When the (100) surface of NiAg2Zn5 [I4/mmm] (8.0 Å film) is calculated with DFT (r2SCAN), the E_surf is 1.14 J/m^2.
We ran hybrid DFT (HSE06) on the AgBiSn2(001) surface [#11] (11.1 Å film) (remark: doubtful: it includes the strain energy of another functional's geometry) and found that its E_surf is 0.35 J/m^2.
We ran SOGGA on the ordered In0.6Al0.4P(110) surface [#12] (14.1 Å film) (remark: doubtful: it includes the strain energy of another functional's geometry) and found that its E_surf is 0.92 J/m^2.
When the (001) surface of Nb2Ru [I4/mmm] (9.6 Å film) is calculated with DFT (r2SCAN), the E_surf is 3.29 J/m^2.